Calculated properties

r2SCAN+rVV10 gives YSb(100) on InGaSb2(001) [zincblende (100)] a minimum distance across the interface d_min of 3.09 angstrom and a dipole-induced potential shift at the interface of -0.24 eV.